Computed values

In2S3 (R-3c)
functional: DFT-PBEsol
elastic Debye temperature: 268.7 K

NbCo₂Al (P4/mmm, tetragonal)
functional: DFT-r2SCAN
elastic Debye temperature: 516.0 K